Computed values

Compound  Space group  System  Functional  Remark  VBM depth below vacuum [eV]
CdS3Zn2  #160  (11-20) facet, 7.8 Å thin film  r2SCAN  -  6.38
Br6CrMgRb  -  (11-20)-oriented slab, around 10 Å in thickness  TM  -  6.48
BaFS  #12  (1 0 0) facet, 8.8 Å thin film  HSE06  -  3.78
β-Co2As2O7  C2/m  (110) surface, 14.9 Å film  HSE06  doubtful: the cells may differ in a second way, such as a distortion that only some of them made, so their differences needn't come from the stated change  7.78